Computed values

At the r2SCAN+rVV10 level, wurtzite GaN with Sc on 41.7% of the cation sites ((0001) film at -1% biaxial strain, one quasi-random Ga28Sc20N48 cell, single domain) (remark: not checked against measurements) shows a C11 of 282 GPa, a C12 of 148 GPa, a C13 of 132 GPa, a C33 of 228 GPa and a C44 of 70 GPa.

According to HSE, wurtzite GaN containing 37.5 at.% scandium relative to total cations (stress-free, one quasi-random Ga30Sc18N48 cell, single domain) (remark: not checked against measurements) has a C11 of 286 GPa, a C12 of 138 GPa, a C13 of 125 GPa, a C33 of 224 GPa and a C44 of 80 GPa.

According to r²SCAN, wurtzite GaN with B on 4.17% of the cation sites ((0001) film at -2% biaxial strain, one quasi-random Ga46B2N48 cell, single domain) (remark: not checked against measurements) has a C11 of 408 GPa, a C12 of 166 GPa, a C13 of 106 GPa, a C33 of 451 GPa and a C44 of 98 GPa.

According to r²SCAN, (Sr, Ge)-codoped w-AlN with Sr on 8.33% and Ge on 8.33% of cation sites (stress-free, one quasi-random Al40Sr4Ge4N48 cell, single domain) (remark: not checked against measurements) has a C11 of 331 GPa, a C12 of 124 GPa, a C13 of 104 GPa, a C33 of 329 GPa and a C44 of 98 GPa.

According to GGA-PBEsol, (Na, Ga)-codoped w-ZnO with Na on 8.33% and Ga on 8.33% of cation sites (stress-free, one quasi-random Zn40Na4Ga4O48 cell, single domain) (remark: not checked against measurements; the gap is narrow, which makes responses unsure) has a C11 of 185 GPa, a C12 of 111 GPa, a C13 of 97 GPa, a C33 of 181 GPa and a C44 of 35 GPa.

At the r²SCAN level, Zr-doped wurtzite AlN with Zr on 6.25% of cation sites and charge-compensating vacancies on 2.08% of cation sites ((0001) film at +1% biaxial strain, one quasi-random Al44Zr3N48 cell, single domain) (remark: not checked against measurements) shows a C11 of 352 GPa, a C12 of 127 GPa, a C13 of 108 GPa, a C33 of 294 GPa and a C44 of 119 GPa.

At the GGA-PBEsol level, polar Pca2₁ HfO2 containing Sm on 18.8% of cation sites together with compensating O-site vacancies on 4.69% of O sites (stress-free, one quasi-random Hf26Sm6O61 cell, single domain, axis 1 the long one and 3 along the polarization as counted from fluorite) (remark: not checked against measurements; the polar phase is strongly distorted) shows a C11 of 334 GPa, a C22 of 372 GPa, a C33 of 367 GPa, a C23 of 132 GPa, a C13 of 117 GPa and a C12 of 127 GPa.

At the HSE level, wurtzite AlN with Mg on 16.7% of the cation sites and Zr on 16.7% of the cation sites (stress-free, one quasi-random Al32Mg8Zr8N48 cell, single domain) (remark: not checked against measurements) shows a C11 of 307 GPa, a C12 of 140 GPa, a C13 of 121 GPa, a C33 of 228 GPa and a C44 of 99 GPa.